DFT results

PBEsol gives WInO4 (Cmmm) an energy of formation of -1.9 eV/atom.
N12 gives PtCuGaAl (F-43m) an energy of formation of -0.5 eV/atom.
vdW-DF-C09 gives Ta2ReS6 (Cm) an energy of formation of -1.3 eV/atom.
MACE-MPA-0 (machine-learned potential) predicts that Zr3Ni4Sb2As2 (I-42m) has an energy of formation of -0.6 eV/atom.